Computed values

LiCrS2 (P-3m1) was studied in LDA+U (remark: not the ground state), where its net spin moment equals 0.75 μ_B/atom.